DFT results

Crystal; System; Method; Remark; Result
SiH2OC(CH3)(CHC(CH3)(O)) on the (10-11) surface of ruthenium; -; RPBE//rev-vdW-DF2; "the same calculation in rev-vdW-DF2 missed its lab check; some starts fell apart, so it may be short-lived"; formation energy (against CH4(g), H2O(g), SiH4(g) and H2(g)) 4.69 eV
cyclo[CH(O)CHCHCH2CHCH]* on Rh(100); -; rev-vdW-DF2; this method missed its lab check; formation energy (against H2O(g), CH4(g) and H2(g)) 4.76 eV
CH3O adsorbed on Hf/N-terminated HfN(100); -; RPBE//rev-vdW-DF2; the same calculation in rev-vdW-DF2 missed its lab check; formation energy (against CH4(g), H2O(g) and H2(g)) -0.25 eV
Cl_i defect in amorphous In-Ga-Zn oxide, cation ratio In:Ga:Zn = 2:1:1; at a site where it rests at charge -1 as a chloride ion, with Cl bonded to Ga at 2.49 Å, In at 2.68 Å, In at 2.74 Å, In at 2.93 Å, Fermi level at the conduction band minimum, against ½Cl2; r²SCAN; "a learned potential made the glass; not checked against measurements; one site in one model; includes a lasting rearrangement of the glass"; formation energy (charge -1) -0.41 eV
CH3CHOH(ads) on Mo(110) precovered with cyclopentadienyl (Cp) groups at 2.3 per nm²; 1.75 nm² cell; RPBE//rev-vdW-DF2; the same calculation in rev-vdW-DF2 missed its lab check on clean surfaces; formation energy (against CH4(g), H2O(g) and H2(g)) 2.69 eV
SiBr(ads) on Mo5Si3(110) with Si termination; -; RPBE//rev-vdW-DF2; the same calculation in rev-vdW-DF2 missed its lab check; formation energy (against SiH4(g), HBr(g) and H2(g)) -1.02 eV
O atom in an interstitial position near the boundary between orthorhombic Hf0.5Zr0.5O2(100) and amorphous SiO2; 0.8 Å into the amorphous SiO2 from interface 2, bonded to 1 O + 1 Si at charge +2, bonded to 1 Hf + 2 Si at charge -2, Fermi level at the VBM of orthorhombic Hf0.5Zr0.5O2, against O2 molecules; HSE; "one site in one model; not checked against measurements"; "formation energy (charge +1) -0.93 eV; formation energy (charge 0) 0.55 eV; formation energy (charge -1) 3.91 eV"
SiH2CH3 on PF3-covered, Si-terminated Mo3Si(110) (PF3 coverage 3.7 nm⁻²); 1.35 nm² cell; RPBE//rev-vdW-DF2; "the same calculation in rev-vdW-DF2 missed its lab check on clean surfaces; the layer rearranges into a higher form than its reference, and a lower one may exist"; "formation energy (against CH4(g), SiH4(g) and H2(g)) 0.40 eV; change in adsorption energy from the clean surface (positive if weaker) 0.81 eV"
near-interfacial V_O in an amorphous La2O3/HfO2 bilayer, both layers amorphous; 0.4 Å into the amorphous La2O3 from interface 2, at a site bonded to 1 Hf + 3 La, Fermi level at the VBM of amorphous La2O3, against O2 molecules; r²SCAN; "one site in one model; the defect moves or rebonds away from this site; a lower structure may be missing; not checked against measurements"; formation energy (charge +2) 0.95 eV
cyclo[C(CH2CH3)(O)CHCHCHCH]* on Ir(100); -; RPBE//rev-vdW-DF2; the same calculation in rev-vdW-DF2 missed its lab check; formation energy (against CH4(g), H2O(g) and H2(g)) 7.80 eV
Pt(cyclo[CH2CH2CHCHCH2CHCHCH])(CH3)2 adsorbed on Pt(111); -; RPBE//rev-vdW-DF2; "the same calculation in rev-vdW-DF2 missed its lab check; an adsorbate's ring lies on the surface, and has nearly left its metal"; formation energy (against Pt(s), CH4(g) and H2(g)) 11.64 eV
Ni(CO)3(ads) on NiAl(100) with Al termination; -; rev-vdW-DF2; "this method missed its lab check; some starts fell apart, so it may be short-lived"; formation energy (against Ni(s), CH4(g), H2O(g) and H2(g)) 4.06 eV
H_i defect in amorphous In-Ga-Sn-Zn oxide (In:Ga:Sn:Zn = 2:1:1:2); mean over sites, Fermi level at the conduction band minimum, against ½H2; DD-PBE0; "a learned potential made the glass; not checked against measurements"; "formation energy (charge +1) -0.56 eV; formation energy (charge -1, counting only the hydride at -1) 0.93 eV"
Ru(CH3CH(CH2)CH3)Cl3 adsorbed on Al/Ru-terminated RuAl(110); -; optB88-vdW//rev-vdW-DF2; the same calculation in rev-vdW-DF2 missed its lab check; formation energy (against Ru(s), CH4(g), HCl(g) and H2(g)) -1.03 eV
SiH2CH3 adsorbate on a tetragonal WSi2(112) slab with Si termination and a pre-existing O adlayer of 12.9 atoms nm⁻²; 1.24 nm² cell; RPBE//rev-vdW-DF2; "the same calculation in rev-vdW-DF2 missed its lab check on clean surfaces; the surface itself rearranges; may include a further rebuilding of the surface"; formation energy (against CH4(g), SiH4(g) and H2(g)) 0.75 eV
O interstitial near the Si(110) interface with SiO2; 5.7 Å into the amorphous SiO2 from interface 2, bonded to 1 H + 1 O at charge 0, bonded to 1 H + 1 Si at charge -2, Fermi level at the VBM of Si, against O2 molecules; HSE; "one site in one model; the defect moves or rebonds away from this site; not checked against measurements"; "formation energy (charge 0) 1.33 eV; formation energy (charge -1) 2.48 eV"